Simulation summary

O1 Zn1 | HSE06 | computed direct gap Eg^dir: 2.55 eV [expt.: band gap = 3.2 eV (300 K)]
Bi2 Cd1 O6 Ti1 (R3, rhombohedral) | HSE06 | computed direct gap Eg^dir: 4.12 eV | computed SOC-corrected band gap: 3.53 eV | density ρ: 8.01 g/cm^3